Simulation summary

PBE gives CdZnMg₄As₄ (P-4m2) (1:1 superlattice) a volume of 21.1 Å³/atom.